First-principles data

| Formula | Space group | Method | Result |
|---|---|---|---|
| KMgPO4·H2O | Pmn21 | DFT (r2SCAN) | mean K Bader volume 19.7 Å3; mean Mg Bader volume 4.7 Å3; mean H Bader volume 1.7 Å3; mean P Bader volume 2.8 Å3; mean O Bader volume 15.7 Å3 |
| Mg₂PtGe | P2₁/m | DFT (r2SCAN) | mean Mg Bader volume 6.3 Å3; mean Pt Bader volume 32.9 Å3; mean Ge Bader volume 26.1 Å3 |
| Rh3Ga2Al2 | R-3m | DFT (r2SCAN) | mean Rh Bader volume 21.0 Å3; mean Ga Bader volume 14.1 Å3; mean Al Bader volume 5.8 Å3 |
| K2TiTe2S | C2/c | r2SCAN+rVV10 | mean K Bader volume 23.0 Å3; mean Ti Bader volume 11.3 Å3; mean Te Bader volume 50.4 Å3; mean S Bader volume 39.6 Å3 |
| YMoN₃ | P2₁/m | DFT (r2SCAN) | mean Y Bader volume 14.0 Å3; mean Mo Bader volume 11.2 Å3; mean N Bader volume 16.6 Å3 |
| Sc₅MgRh₆ | Immm | DFT (r2SCAN) | mean Sc Bader volume 10.0 Å3; mean Mg Bader volume 5.4 Å3; mean Rh Bader volume 23.2 Å3 |
| Sr3AlO4F | I4/mcm | DFT (r2SCAN) | mean Sr Bader volume 15.9 Å3; mean Al Bader volume 3.5 Å3; mean O Bader volume 15.8 Å3; mean F Bader volume 12.8 Å3 |
| C14H11O4Rb | C2/c | r2SCAN+rVV10 | mean Rb Bader volume 26.2 Å3; mean H Bader volume 5.8 Å3; mean C Bader volume 10.4 Å3; mean O Bader volume 17.3 Å3 |
| Y₄Pd₃ | R3̄m | DFT (r2SCAN) | mean Y Bader volume 17.7 Å3; mean Pd Bader volume 32.4 Å3 |
| La15In4Al | P4/mmm | DFT (r2SCAN) | mean La Bader volume 29.8 Å3; mean In Bader volume 40.7 Å3; mean Al Bader volume 37.1 Å3 |
| Ag₅Ge | Cmmm | DFT (r2SCAN) | mean Ag Bader volume 17.2 Å3; mean Ge Bader volume 17.8 Å3 |
| Bi₂MnCrO₆ | P1 | r2SCAN+U | mean Bi Bader volume 17.6 Å3; mean Mn Bader volume 8.0 Å3; mean Cr Bader volume 7.7 Å3; mean O Bader volume 12.1 Å3 |
| La₂Re₃B₇ | Pcca | DFT (r2SCAN) | mean La Bader volume 19.4 Å3; mean Re Bader volume 16.2 Å3; mean B Bader volume 9.2 Å3 |
| Pd₉Cu₂In | P4/mmm | DFT (r2SCAN) | mean Pd Bader volume 15.6 Å3; mean Cu Bader volume 11.3 Å3; mean In Bader volume 14.2 Å3 |
| ThV₂Al₂₀ | Fd3̄m | DFT (r2SCAN) | mean Th Bader volume 23.1 Å3; mean V Bader volume 14.8 Å3; mean Al Bader volume 16.3 Å3 |
| CmZnPO | R3̄m | DFT (r2SCAN) | ⟨V_Bader⟩(Cm) 18.3 Å3; mean Zn Bader volume 13.2 Å3; mean P Bader volume 23.9 Å3; mean O Bader volume 13.8 Å3 |
| NiPt | P4/nmm | DFT (r2SCAN) | mean Ni Bader volume 10.3 Å3; mean Pt Bader volume 15.8 Å3 |
| CsRb₂PdCl₅ | P4/mbm | r2SCAN+rVV10 | mean Cs Bader volume 39.6 Å3; mean Rb Bader volume 26.0 Å3; mean Pd Bader volume 23.1 Å3; mean Cl Bader volume 32.3 Å3 |
| AgAu₄Zn₄ | I4/m | DFT (r2SCAN) | mean Ag Bader volume 16.5 Å3; mean Au Bader volume 19.7 Å3; mean Zn Bader volume 12.6 Å3 |
| TlInSiS₄ | Pnma | r2SCAN+rVV10 | mean Tl Bader volume 34.4 Å3; mean In Bader volume 18.3 Å3; mean Si Bader volume 5.7 Å3; mean S Bader volume 31.6 Å3 |
| KLi₂Cu₂As₂ | R3̄m | DFT (r2SCAN) | mean K Bader volume 21.8 Å3; mean Li Bader volume 3.6 Å3; mean Cu Bader volume 19.2 Å3; mean As Bader volume 32.4 Å3 |
| orthorhombic LuGaO₃ | - | DFT (r2SCAN) | mean Lu Bader volume 11.4 Å3; mean Ga Bader volume 6.8 Å3; mean O Bader volume 11.7 Å3 |
| GdH₂Cl | R3̄m | r2SCAN+rVV10 | mean Gd Bader volume 15.4 Å3; mean H Bader volume 7.6 Å3; mean Cl Bader volume 28.7 Å3 |
| RbCO | I4/mmm | DFT (r2SCAN) | mean Rb Bader volume 25.8 Å3; mean C Bader volume 11.0 Å3; mean O Bader volume 17.2 Å3 |